Simulation summary

HSE06 hybrid DFT predicts that vacancy-ordered double perovskite rubidium hexabromotellurate has a volume per atom of 36.8 Å3/atom. Experiment gives GaTe (C2/m) a band gap of 1.7 eV (monoclinic). PBE+D3 predicts that monoclinic gallium telluride in C2/m has a theoretical band gap of 0.80 eV.